Computed values

We ran GGA-PBEsol on the band of the O-H stretch of hydrogen-bonded OH bonded to Si (one mode per cell) at the reacting site before the step O-Ru(C5H5)* + H2O + H2O → O-Ru(OH)* + CpH + H2O (earlier: RuCp2 binds at O-H and loses Cp as CpH) on Q³ α-cristobalite SiO2(101) surface (4.9 SiOH nm⁻²) (1.6 nm² cell) and found that its mean bond length ⟨r⟩ of the stretching bonds is 0.996 Å.